Simulation summary

triclinic KHg(100) surface (space group P-1, no. 2); r2SCAN; surface energy per unit area 0.18 J m⁻²
alpha-Al4SiC4(10-10) surface; r2SCAN; surface energy per unit area 1.83 J m⁻²